Simulation summary

At the DD-PBE0 on HSE06 geometries level, Ca on Al's site next to Ca on Al's site in wurtzite AlN [P63mc] (charge 0, spin 1, about C1 symmetry, nucleus: Al with 4 N at 1.85 to 1.95 Å, 4.93 Å from the atom with the most spin) (remark: the isotropic part lacks core polarization) shows an isotropic hyperfine parameter a for ²⁷Al of -10.1 MHz and a ²⁷Al anisotropic hyperfine constant b (A∥ = a + 2b) of 0.46 MHz.